[r2SCAN on r2SCAN+rVV10 geometries] pristine Cu(100), Br atom (bonded to 4 Cu of the surface) of reacted HBr (split into Br (on Cu) and H (on Cu)), θ = 0.99 nm⁻² (remark: other products may be lower): Bader charge of Br (ground state) = -0.47 e, Bader charge of Br (with the core hole, counting its charge) = 0.00 e, adsorbate's gain of Bader electrons with the core hole (which overstates the charge transfer) = 0.53
[r2SCAN meta-GGA] Ni3Al in Pm-3m, Br migration by the interstitial mechanism, on the way Br takes a site of Ni and pushes that atom out, at the highest saddle for diffusion in three dimensions, Br next to 5 Ni and 2 Al, host Ni displaced off the lattice sites (remark: run without spin, though r2SCAN would give the crystal moments): Bader charge of Br = -0.52 e, Bader volume of Br = 15.0 Å³
[r2SCAN on r2SCAN+rVV10 geometries] (0001) face of ruthenium with 25% of its hcp hollows filled by oxygen in a 2×2 superstructure, Br atom (bonded to Ti) of intact adsorbed TiBr4, θ = 0.99 nm⁻² (remark: partly dissociated, with a bond stretched by over 18%; at best metastable, as a reacted form is lower; a bond of the surface opens): Bader charge of Br (ground state) = -0.51 e, Bader charge of Br (with the core hole, counting its charge) = 0.04 e, adsorbate's gain of Bader electrons with the core hole (which overstates the charge transfer) = 0.79
[r2SCAN on r2SCAN+rVV10 geometries] pristine TiN (100) facet, Br atom (bonded to Ti of the surface) of adsorbed atomic Br, θ = 0.86 nm⁻²: Bader charge of Br (ground state) = -0.70 e, Bader charge of Br (with the core hole, counting its charge) = -0.01 e, adsorbate's gain of Bader electrons with the core hole (which overstates the charge transfer) = 0.32
[r2SCAN meta-GGA] IrAl in Pm-3m, Br trapped at a vacancy of Ir, Br next to 8 Al and 5 Ir (remark: the real crystal is probably full of vacancies, unlike this ideal one): Bader charge of Br = -1.03 e, Bader volume of Br = 18.8 Å³